At the PBEsol+U level, BaCo(SO4)2 (C2/m) shows a highest Γ-point phonon frequency without LO–TO splitting of 1188 1/cm, a strongest IR peak wavenumber of 1025 1/cm, a strongest IR peak intensity normalized to the sum of all IR intensities of 27 %, an IIR of the most intense line of 2131 km/mol per formula unit and a summed intensity of all IR-active modes per unit volume of 46.72 km/mol per Å³.